Calculations on Sc on Si's site in β-Si3N4 in P63/m (charge -1) with PBEsol (remark: its small supercell probably lowers the symmetry) yield a shortest Sc–N distance around Sc (×3) of 1.98 Å, a radial force constant k<sub>r</sub> between Sc and each of its 3 nearest N neighbours of 13.8 eV/Å², a Sc–N distance (4th nearest N atom) of 2.00 Å and a Sc–N stretching force constant for the 4th nearest N atom of 12.2 eV/Å².